{"compound": "orthorhombic chromium(III) oxychloride (CrOCl)", "space_group": "Pmmn", "system": "two-dimensional crystal, 2 layers thick", "method": "r²SCAN+rVV10", "net magnetic moment μ [μB per atom]": 1.0}
{"compound": "cubic Ba₂AgSb(110) surface", "space_group": "Fm3̄m", "system": "14.8 Å thick", "method": "DFT-PBE", "electron affinity [eV]": 2.7}
{"compound": "La2ScAlO6", "space_group": "R-3", "method": "PW91", "remark": "doubtful", "hole effective mass m_h* harmonically averaged over directions [m_0]": 0.996}
{"compound": "tetragonal SrYCoO₄", "space_group": "I4mm", "method": "DFT-PBEsol", "average volume per atom [Å3/atom]": 12}
{"compound": "hexagonal MoTaS₄", "space_group": "P6̄m2", "system": "neutral Mo vacancy, 24-atom supercell, referenced to the pure elements", "method": "PBE+D3(BJ)", "formation energy E_f [eV]": 6.9}
{"compound": "cubic niobium carbide (NbC)", "space_group": "F4̄3m", "system": "neutral H in an interstitial position, supercell of 32 atoms, under carbon-rich conditions", "method": "DFT (LDA)", "remark": "doubtful: it includes the strain energy of another functional's geometry", "formation energy E_f [eV]": -0.4}
{"compound": "TiMoN2", "space_group": "P-6m2", "system": "(11-20) surface, 7.2 Å film", "method": "DFT-PBE", "average nearest-neighbor distance ⟨d_NN⟩ [angstrom]": 2.041, "film thickness t from the outermost nuclear positions [angstrom]": 5.797, "closest atom–atom distance [angstrom]": 1.945}
{"compound": "InGa2Al2As5", "space_group": "R3m", "method": "DFT-PBEsol", "elastic stiffness coefficient c33 [GPa]": 132.1, "elastic stiffness coefficient c44 [GPa]": 32.39, "Poisson's ratio ν_H in the Hill approximation": 0.263, "empirical-model Hv [GPa]": 5.583, "longitudinal sound velocity v_l (polycrystalline) [km/s]": 4.927, "transverse sound velocity v_t of the polycrystalline aggregate [km/s]": 2.796}
{"compound": "rhombohedral MgCdSSe(112̄0) surface", "space_group": "R3m", "system": "6.2 Å thick", "method": "WC", "ionization potential (IP) [eV]": 6.0}
{"compound": "rhombohedral In₂GaAl₂P₅(112̄0) surface", "space_group": "R3m", "system": "4.0 Å thick", "method": "DFT-PBEsol", "electron affinity [eV]": 3.8}
{"compound": "W3MoSi8", "space_group": "Cmmm", "system": "(010) surface, 11.8 Å film", "method": "DFT (LDA)", "remark": "doubtful: it includes the strain energy of another functional's geometry", "surface energy σ [J/m^2]": 2.8}
{"compound": "trigonal InBNP(112̄0) surface", "space_group": "P3m1", "system": "6.8 Å thick", "method": "DFT-PBE", "average nearest-neighbor distance ⟨d_NN⟩ [angstrom]": 1.756, "film thickness t from the outermost nuclear positions [angstrom]": 5.241, "closest atom–atom distance [angstrom]": 1.391}